Within rev-vdW-DF2, the reaction SiCl2I* → SiClI* + Cl* on Si-terminated C54-TiSi2(111) is found to have a Si-Cl distance in the transition state (breaking bond) of 2.80 Å, a magnitude of the transition state's imaginary frequency (rigid slab) of 64 cm-1, a net Bader charge on the adsorbate in the transition state of -0.81 e and a zero-point correction to the forward barrier of -0.01 eV.